DFT results

## Hf(OiPr)4 adsorbed on amorphous SiO2 with 4.1 Si-CH3 per nm², coverage 0.34 per nm², intact
HSE06-D3//r2SCAN+rVV10 results
remark: not checked against measurements; one small patch, and a learned potential made the glass; counts from the monomer, though the vapour can be largely dimers; at best metastable, as a reacted form is lower in r2SCAN+rVV10
E_ads (negative for stable adsorption): -1.05 eV